DFT results

Calculations on the reaction Zn-O + NH3 → Zn-NH2 + H-O of one molecule with one Zn-O bond in amorphous InGaZnO<sub>4</sub> network (at one 1.95 Å bond picked for a low transition state and for a low product, with the attacked Zn bonded to 4 O, and the leaving O to 2 Zn, 1 Ga and 1 In at angles of 90°, 104° and 157° to the bond, with the molecule beside it, before it reacts) with r2SCAN+rVV10 (remark: a learned potential made the glass; other bonds change too) yield a QTAIM charge of the attacked Zn center of 1.29 e, a net atomic charge of the leaving O from Bader analysis of -1.30 e, a Bader charge on the N atom of the molecule of -1.32 e and a Bader charge q(H) of the transferred atom of 0.47 e.

Calculations on the reaction Zn-O + CH3OH → Zn-OCH3 + H-O of one molecule with one Zn-O bond in amorphous Zn2SiO4 (at one 2.05 Å bond picked for a low transition state and for a low product, with the attacked Zn bonded to 4 O, and the leaving O to 1 Si and 2 Zn at angles of 121° and 122° to the bond, at the transition state) with r2SCAN+rVV10 (remark: a learned potential made the glass; other bonds change too) yield a QTAIM charge of the attacked Zn center of 1.37 e, a net atomic charge of the leaving O from Bader analysis of -1.47 e, a Bader charge on the O atom of the molecule of -1.23 e and a Bader charge q(H) of the transferred atom of 0.66 e.